Ag3Ge5P6 (I-43m), interstitial Se; the study of a defect (r2SCAN, against HSE06's band edges); defect's formation energy in mid-gap, under the growth that favours it 1.62 eV; interstitial's formation energy in mid-gap, from its element 1.16 eV
InSbTe3 (R3m); vdW-DF3-opt2; formation energy -0.18 eV/atom
Mn9Co8Al18Ge (C2/m); r2SCAN meta-GGA; largest atomic moment 3.13 μB; magnetisation 0.59 T; size of the spin polarisation at Fermi level 15 %; lead of parallel spins over the best other order 39 meV per magnetic atom
MnBe7Sn8Sb16 (I-4); r2SCAN meta-GGA; largest atomic moment 4.18 μB; magnetisation 0.00 T; lead of parallel spins over the best other order -28 meV per magnetic atom
Cd2ZnO3 (Imm2); the study of doping limits (r2SCAN, against HSE06's band edges); n-type doping limit below the conduction-band bottom -2.46 eV; p-type doping limit above the valence-band top 0.43 eV
TcCo2Al4 (R-3m), (0001) surface; RPBE (remark: on (0001), next to Co); barrier to splitting gaseous CH4 in RPBE 0.992 eV; transition-state energy for splitting CH4 in RPBE 0.99 eV
(010)-oriented Y3Ni2Ga9 surface (Immm), no spin; r2SCAN meta-GGA; surface energy 1.26 J/m2
NbW4 (I4/m); r2SCAN meta-GGA; magnetic moment 0.00 μB/atom